Simulation summary

Formula, Space group, System, Method, Remark, Result
bare Cu(111) slab, -, "surface Cu atom (bonded to 9 Cu, and to N of the adsorbate; 0.1 Å above the adsorbate-free surface's top heavy atom; one of 2 alike) beside intact adsorbed benzotriazole, coverage 1.14 per nm²", r2SCAN on r2SCAN+rVV10 geometries, -, Bader effective charge of copper in the ground state 0.16 e; q_Bader(Cu) with the core hole (hole charge included) 0.65 e; range of initial-state Cu 2p3/2 core-level shifts among like atoms (max − min) 0.07 eV
single Cu interstitial in a-C:H with 36% H content, -, "charge +1, mean over cells", r²SCAN, the glass is a bond-switching model, Bader charge of Cu in the initial-state minimum before the hop 0.61 e; M_tot at the migration IS 0 μ_B; nearest-neighbour distance of Cu in the initial state of migration 2.02 Å; strain energy of the glass in the initial state of migration -0.33 eV
cubic Al-Sc compound Al3Sc, Pm-3m, "Cu_Sc at the (111) APB, with a shift of 1/2[1-10]", r2SCAN (VASP), -, "QTAIM charge of Cu in the site adjacent to the fault plane -0.8 e; closest copper–aluminum contact at the position nearest the plane of the fault 2.648 Å; off-center displacement of Cu at the site closest to the fault plane 0.36 Å; Q_Bader(Cu), far from the fault -1.0 e; distance from Cu to its nearest Al neighbor in the bulk-like region far from the fault 2.545 Å; off-center displacement of Cu far from the fault 0.49 Å"
TaN, P-6m2, Cu on N's site, r²SCAN, -, Cu Bader charge -0.89 e; local magnetic moment on Cu 0.28 μ_B; V_rel 10.9 Å³; shortest Cu-Ta interatomic distance 2.33 Å; shortest Cu-N interatomic distance 2.94 Å
interstitial Cu in amorphous La2Hf2O7, -, "charge +1, mean over cells", r²SCAN, a learned potential made the glass, Bader charge on the copper (Cu) atom at the migration transition state 0.64 e; saddle-point net spin moment for migration 0 μ_B; Cu nearest-neighbor distance at the top of the migration barrier 1.88 Å; network deformation energy of the glass in the activated state of the diffusion hop 1.36 eV
an extra Cu atom in amorphous GeSe2, -, "charge +1, mean over cells' lowest sites", r²SCAN, a learned potential made the glass; the guest binds to a flaw of the glass in some cells, q_Bader(Cu) 0.38 e; total spin magnetic moment 0 μ_B
interstitial Cu in amorphous WN, -, "relaxed from the largest voids, mean over sites", r²SCAN, a learned potential made the glass, "net atomic charge of Cu from Bader analysis, saddle point of the easiest hop 0.58 e; V_B(Cu) at the TS of the lowest-E_a hop 10.5 Å³; Cu magnetic moment at the saddle point of the easiest hop 0.0 μ_B; nearest-neighbor distance of Cu at the saddle point of the lowest-barrier hop 1.89 Å"
an extra Cu atom in amorphous Cu50Zr50, -, "relaxed from the largest voids, mean over sites", r²SCAN, a learned potential made the glass, "net atomic charge of Cu from Bader analysis, saddle point of the easiest hop -1.29 e; V_B(Cu) at the TS of the lowest-E_a hop 18.7 Å³; Cu magnetic moment at the saddle point of the easiest hop 0.0 μ_B; nearest-neighbor distance of Cu at the saddle point of the lowest-barrier hop 2.35 Å"
cubic zirconium nitride ZrN, Fm-3m, Cu diffusing interstitially, r²SCAN, -, "Q_Bader(Cu), lowest-energy state -1.13 e; magnetic moment of Cu in the lowest-energy state 0.0 μ_B; relaxation volume Ω_rel of the lowest-energy state 20.7 Å³; shortest Cu–N interatomic distance in the most stable configuration 1.84 Å"
hexagonal titanium aluminum nitride Ti2AlN, P6_3/mmc, Cu in an interstitial position, r²SCAN, -, Cu Bader charge -2.60 e; local magnetic moment on Cu 0.0 μ_B; V_rel 9.0 Å³; shortest Cu-Al interatomic distance 2.19 Å; shortest Cu-Ti interatomic distance 2.78 Å
W, Im-3m, Cu on W's site, r²SCAN, -, Cu Bader charge -0.23 e; local magnetic moment on Cu 0.0 μ_B; V_rel -2.7 Å³; shortest Cu-W interatomic distance 2.75 Å
trigonal tantalum nitride Ta2N, P-31m, "Cu diffusing by the vacancy mechanism, on Ta's site, paired with a vacancy of Ta", r²SCAN, -, "Q_Bader(Cu), lowest-energy state 0.01 e; magnetic moment of Cu in the lowest-energy state 0.0 μ_B; relaxation volume Ω_rel of the lowest-energy state -6.2 Å³; shortest Cu–N interatomic distance in the most stable configuration 2.19 Å; shortest Cu–Ta interatomic distance in the most stable configuration 2.78 Å"